Computed values

BaRuY3, thin (001)-oriented layer, thickness: approx. 13 Å, indexing: ordered cell, substitution: La for outermost Ba by DFT-HSE06 → calculated band gap 0.00 eV
Al4AuSc5 in P4/mmm, #123, (110) facet, 4.8 Å thick film by DFT-HSE06 (remark: doubtful: it includes the strain energy of another functional's geometry) → surface energy 1.32 J/m²
Al2Co8Mn4SiSn in C2/m, #12 by DFT (LDA) → density of states within about 0.4 eV of the Fermi level 0.555 states/eV per atom, spin polarisation near the Fermi level 54.99 %, largest spin moment on one atom 2.783 μB
Pb7S2Se3Te2 in P-1, #2, substitutional Bi on the Se site (site 1 of 2), 1 out of 6 by N12 (remark: doubtful: it includes the strain energy of another functional's geometry) → substitution energy 2.01 eV
AlAu3Ca2Zn4 in P-4m2, #115, neutral Al-on-Au antisite (8-fold site), simulation box of 30 atoms by DFT-r2SCAN → density of states within about 0.4 eV of the Fermi level 0.399 states/eV per atom
F4HgNa2 in C2/m, #12, (001) facet, 5.1 Å thick film by DFT-HSE06 → ionization energy 7.78 eV
Ni2Si3Ti in I4/mmm, #139, substitutional Pd on the Ni site (5-fold site), 1 out of 16 by DFT-r2SCAN → density of states within about 0.4 eV of the Fermi level 0.433 states/eV per atom
ordered Ga0.4Al0.6P in I-4m2, #119, substitutional Ge on the P site (site 1 of 3), 1 out of 25 by DFT-HSE06 (remark: doubtful) → net spin moment of the cell 1 μB
AuPd4Sc5 in P4/mmm, #123, (101) facet, 12.8 Å thick film by DFT (LDA) (remark: doubtful: it includes the strain energy of another functional's geometry) → surface energy 1.96 J/m²
AsCuTe3 in P21, #4, substitutional Bi on the As site, 1 out of 8 by DFT-HSE06 → substitution energy -0.68 eV
ClF2GeRb in P21/m, #11, (010) facet, 18.0 Å thick film by optB88-vdW → ionization energy 6.04 eV
Al2CaO4 in P21/m, #11, substitutional Zn on the Ca site, 1 out of 4 by DD-PBE0 → calculated widest gap near the Fermi level 7.147 eV, calculated gap between filled and empty levels 7.147 eV